Computed values

formula; space group; functional; result
Np₂CeRb₂S₆; No. 12; r2SCAN+rVV10; "mean Bader basin volume (Rb) 28.9 Å³; mean Bader basin volume (Ce) 19.3 Å³; mean Bader basin volume (Np) 20.7 Å³; mean Bader basin volume (S) 33.7 Å³"
PbLi₂NaF₈; No. 10; r²SCAN; "energy above hull 66 meV/atom; cohesive energy 3.59 eV/atom; density 4.47 g/cm³; formation energy with spin-orbit coupling -2.397 eV/atom"
Ag₂Pd₈Y; No. 12; r²SCAN; "mean Bader charge (Y) 1.73 e; mean Bader charge (Pd) -0.25 e; mean Bader charge (Ag) 0.12 e"
Sc3Mg3Co; Fd-3m; r²SCAN; "magnetisation 0.045 T; spin polarisation at Fermi level 18 %"
IrHf₆Sb₂; No. 189; r²SCAN; calculated band gap 0.00 eV
W₂Nb; No. 164; r²SCAN; "plasma frequency 7.51 eV; rms Fermi velocity 9.43 ×10⁵ m/s; resistivity times mean free path 8.56 ×10⁻¹⁶ Ω m²; lowest plasma frequency 7.48 eV; highest plasma frequency 7.58 eV; resistivity times mean free path along best axis 8.53 ×10⁻¹⁶ Ω m²"
PbAgEr; No. 189; r²SCAN; "mean Bader charge (Er) 1.55 e; mean Bader charge (Ag) -0.45 e; mean Bader charge (Pb) -1.10 e"
TaFe4Pd; F-43m; r²SCAN; "nearest neighbours (Fe–Fe) 2.38 Å; nearest neighbours (Fe–Pd) 2.82 Å; nearest neighbours (Ta–Fe) 2.82 Å"
SnAl₂OBr₆; No. 14; r2SCAN+rVV10; "field gradient Vzz (Sn) -10.1 ×10²¹ V/m²; field gradient's asymmetry (Sn) 0.55; field gradient Vzz (O) -4.72 ×10²¹ V/m²; field gradient's asymmetry (O) 0.01; quadrupole coupling size (O) 2.92 MHz; highest NQR line (O) 0.876 MHz"
Mg2MnSc3S8; C2/m; r²SCAN; "electron mass (at 13° from the normal to the bc plane) 0.34 m_e; electron mass (at 13° from c) 1.4 m_e; electron mass (along b) 2.7 m_e"
FeSrNaH₆; No. 216; HSE; calculated band gap 3.37 eV
La₅Si₂Sb; No. 140; r²SCAN; "nearest neighbours (Si–Si) 2.60 Å; nearest neighbours (La–Si) 3.13 Å; nearest neighbours (La–Sb) 3.42 Å"
C16H18Br2N2NiO2S4; P-1; r2SCAN+rVV10; "mean Bader charge (N) -1.31 e; mean Bader charge (H) 0.06 e; mean Bader charge (Ni) 0.98 e; mean Bader charge (C) 0.19 e; mean Bader charge (O) -1.14 e; mean Bader charge (S) -0.04 e"
Sc₄SeS₃; No. 221; r²SCAN; volume 18.4 Å³ per atom
GaNi₉Hf₂; No. 123; r²SCAN; volume 12.1 Å³ per atom
K3ReClF6; P4/mbm; r²SCAN; "gap slope with pressure -15.4 meV/GPa; calculated gap slope with log volume 0.37 eV; calculated least direct gap slope with log volume -3.88 eV; log moment slope with log volume 0.01; hydrostatic bulk modulus 24.3 GPa"